{"compound": "Ga4Se3S", "space_group": "R3m", "system": "+1.6% biaxial strain in the (0001) plane, other dimensions held", "method": "PBE+D3(BJ)", "E_strain [meV per atom]": 4.006, "mean in-plane stress σ_∥ (positive = tensile) [GPa]": 1.812}
{"compound": "W3MoO12", "space_group": "P4/mmm", "system": "+2.25% shear strain between [100] and [001]", "method": "r2SCAN", "E_strain [meV per atom]": 1.575, "shear component of the stress tensor [GPa]": 1.626}